With r²SCAN+rVV10 shifted to the HSE06 gap, we obtain for C<sub>3</sub>H<sub>5</sub>N<sub>3</sub>O<sub>8</sub> [#36] a static index of refraction (electronic only) of 1.64, a high-frequency dielectric constant of 2.69, an index of refraction n for 589 nm light of 1.66, a birefringence Δn at long wavelengths of 0.106, a double refraction for 589 nm light of 0.115 and an Abbe coefficient of 43. Calculations on CaPS<sub>4</sub> [#2] with r²SCAN+rVV10 shifted to the HSE06 gap yield a static index of refraction (electronic only) of 2.17, a high-frequency dielectric constant of 4.71, an index of refraction n for 589 nm light of 2.26, a birefringence Δn at long wavelengths of 0.182, a double refraction for 589 nm light of 0.212 and an Abbe coefficient of 17. Calculations on ilmenite-type NaNbO<sub>3</sub> with r²SCAN shifted to the HSE06 gap yield a static index of refraction (electronic only) of 1.96, a high-frequency dielectric constant of 3.86, an index of refraction n for 589 nm light of 2.01, a birefringence Δn at long wavelengths of 0.200, a double refraction for 589 nm light of 0.220 and an Abbe coefficient of 32. Calculations on Na<sub>2</sub>O<sub>3</sub>Si [#36] with r²SCAN shifted to the HSE06 gap yield a static index of refraction (electronic only) of 1.51, a high-frequency dielectric constant of 2.29, an index of refraction n for 589 nm light of 1.53, a birefringence Δn at long wavelengths of 0.013, a double refraction for 589 nm light of 0.014 and an Abbe coefficient of 64. In experiments on it, the refractive index is 1.52 (orthorhombic, single listed value). Calculations on O<sub>4</sub>Pt [#12] with r²SCAN+rVV10 shifted to the HSE06 gap yield a static index of refraction (electronic only) of 2.14, a high-frequency dielectric constant of 4.58, an index of refraction n for 589 nm light of 2.23, a birefringence Δn at long wavelengths of 0.311, a double refraction for 589 nm light of 0.371 and an Abbe coefficient of 16. Calculations on Na3Y(PO4)2 [C2/m] with r²SCAN shifted to the HSE06 gap yield a static index of refraction (electronic only) of 1.60, a high-frequency dielectric constant of 2.56, an index of refraction n for 589 nm light of 1.61, a birefringence Δn at long wavelengths of 0.020, a double refraction for 589 nm light of 0.021 and an Abbe coefficient of 69. Calculations on BGaH<sub>3</sub>NaO<sub>10</sub>P<sub>2</sub> [#15] with r²SCAN shifted to the HSE06 gap yield a static index of refraction (electronic only) of 1.60, a high-frequency dielectric constant of 2.56, an index of refraction n for 589 nm light of 1.61, a birefringence Δn at long wavelengths of 0.047, a double refraction for 589 nm light of 0.048 and an Abbe coefficient of 89. With r²SCAN shifted to the HSE06 gap, we obtain for O<sub>11</sub>PbTa<sub>2</sub>V<sub>2</sub> [#166] a static index of refraction (electronic only) of 2.09, a high-frequency dielectric constant of 4.37, an index of refraction n for 589 nm light of 2.16, a birefringence Δn at long wavelengths of 0.042, a double refraction for 589 nm light of 0.036 and an Abbe coefficient of 22. With r²SCAN shifted to the HSE06 gap, we obtain for Li<sub>4</sub>ScSe<sub>8</sub>Tm<sub>3</sub> [#166] a static index of refraction (electronic only) of 2.50, a high-frequency dielectric constant of 6.24, an index of refraction n for 589 nm light of 2.68, a birefringence Δn at long wavelengths of 0.125, a double refraction for 589 nm light of 0.183 and a threshold energy for direct absorption of 1 per micrometer of 2.89 eV. Calculations on α-MgO<sub>4</sub>S with r²SCAN shifted to the HSE06 gap yield a static index of refraction (electronic only) of 1.60, a high-frequency dielectric constant of 2.56, an index of refraction n for 589 nm light of 1.61, a birefringence Δn at long wavelengths of 0.019, a double refraction for 589 nm light of 0.019 and an Abbe coefficient of 92. Experiment gives it a refractive index of 1.56 (orthorhombic, at 589 nm, single value). With r²SCAN+rVV10 shifted to the HSE06 gap, we obtain for Rb3InBr4 [I4/mmm] a static index of refraction (electronic only) of 1.81, a high-frequency dielectric constant of 3.27, an index of refraction n for 589 nm light of 1.89, a birefringence Δn at long wavelengths of 0.038, a double refraction for 589 nm light of 0.071 and an Abbe coefficient of 12. Calculations on Ca<sub>7</sub>Mn<sub>6</sub>O<sub>24</sub>SrTi<sub>2</sub> [#38] with r²SCAN+U shifted to the HSE06 gap yield a static index of refraction (electronic only) of 2.47, a high-frequency dielectric constant of 6.12, an index of refraction n for 589 nm light of 2.72, a birefringence Δn at long wavelengths of 0.046, a double refraction for 589 nm light of 0.085 and a threshold energy for direct absorption of 1 per micrometer of 2.52 eV. Calculations on CeHo<sub>3</sub>Na<sub>4</sub>S<sub>8</sub> [#166] with r²SCAN shifted to the HSE06 gap yield a static index of refraction (electronic only) of 2.06, a high-frequency dielectric constant of 4.24, an index of refraction n for 589 nm light of 2.11, a birefringence Δn at long wavelengths of 0.098, a double refraction for 589 nm light of 0.112 and an Abbe coefficient of 25. With r²SCAN shifted to the HSE06 gap, we obtain for O<sub>4</sub>STe [#46] a static index of refraction (electronic only) of 2.00, a high-frequency dielectric constant of 4.01, an index of refraction n for 589 nm light of 2.06, a birefringence Δn at long wavelengths of 0.219, a double refraction for 589 nm light of 0.250 and an Abbe coefficient of 22. With r²SCAN shifted to the HSE06 gap, we obtain for As<sub>2</sub>K<sub>3</sub>O<sub>6</sub>Y [#164] a static index of refraction (electronic only) of 1.77, a high-frequency dielectric constant of 3.14, an index of refraction n for 589 nm light of 1.81, a birefringence Δn at long wavelengths of 0.067, a double refraction for 589 nm light of 0.075 and an Abbe coefficient of 32. Calculations on Ca<sub>2</sub>CrO<sub>7</sub>V [#8] with r²SCAN+U shifted to the HSE06 gap yield a static index of refraction (electronic only) of 1.92, a high-frequency dielectric constant of 3.70, an index of refraction n for 589 nm light of 1.98, a birefringence Δn at long wavelengths of 0.082, a double refraction for 589 nm light of 0.088 and a threshold energy for direct absorption of 1 per micrometer of 3.72 eV. With r²SCAN+rVV10 shifted to the HSE06 gap, we obtain for Ge3SCl4 [Cc] a static index of refraction (electronic only) of 2.20, a high-frequency dielectric constant of 4.85, an index of refraction n for 589 nm light of 2.32, a birefringence Δn at long wavelengths of 0.188, a double refraction for 589 nm light of 0.243 and an Abbe coefficient of 14. With r²SCAN shifted to the HSE06 gap, we obtain for F<sub>5</sub>NaPt [#15] a static index of refraction (electronic only) of 1.64, a high-frequency dielectric constant of 2.69, an index of refraction n for 589 nm light of 1.68, a birefringence Δn at long wavelengths of 0.073, a double refraction for 589 nm light of 0.117 and a threshold energy for direct absorption of 1 per micrometer of 3.22 eV. Calculations on Sc(OH)2Cl [P21/m] with r²SCAN+rVV10 shifted to the HSE06 gap yield a static index of refraction (electronic only) of 1.89, a high-frequency dielectric constant of 3.57, an index of refraction n for 589 nm light of 1.92, a birefringence Δn at long wavelengths of 0.113, a double refraction for 589 nm light of 0.122 and an Abbe coefficient of 41. Calculations on LiRhCl4 [P2/m] with r²SCAN+rVV10 shifted to the HSE06 gap yield a static index of refraction (electronic only) of 2.12, a high-frequency dielectric constant of 4.48, an index of refraction n for 589 nm light of 2.22, a birefringence Δn at long wavelengths of 0.137, a double refraction for 589 nm light of 0.150 and an Abbe coefficient of 12. Calculations on Bi<sub>2</sub>IO<sub>4</sub>Y [#123] with r²SCAN shifted to the HSE06 gap with spin–orbit coupling yield a static index of refraction (electronic only) of 2.49, a high-frequency dielectric constant of 6.18, an index of refraction n for 589 nm light of 2.75, a birefringence Δn at long wavelengths of 0.131, a double refraction for 589 nm light of 0.245 and a threshold energy for direct absorption of 1 per micrometer of 2.08 eV. Calculations on IrNpO<sub>6</sub>Pb [#163] with r²SCAN shifted to the HSE06 gap yield a static index of refraction (electronic only) of 2.68, a high-frequency dielectric constant of 7.16, an index of refraction n for 589 nm light of 3.05, a birefringence Δn at long wavelengths of 0.348, a double refraction for 589 nm light of 0.983 and a threshold energy for direct absorption of 1 per micrometer of 1.51 eV. Calculations on Ag<sub>3</sub>Cd<sub>2</sub>Cl<sub>8</sub> [#12] with r²SCAN+rVV10 shifted to the HSE06 gap yield a static index of refraction (electronic only) of 2.82, a high-frequency dielectric constant of 7.98, an index of refraction n for 589 nm light of 2.13, a birefringence Δn at long wavelengths of 1.744, a double refraction for 589 nm light of 0.428 and a threshold energy for direct absorption of 1 per micrometer of 0.69 eV. With r²SCAN shifted to the HSE06 gap, we obtain for CuInS<sub>4</sub>Si [#82] a static index of refraction (electronic only) of 2.41, a high-frequency dielectric constant of 5.82, an index of refraction n for 589 nm light of 2.57, a birefringence Δn at long wavelengths of 0.055, a double refraction for 589 nm light of 0.069 and an Abbe coefficient of 10.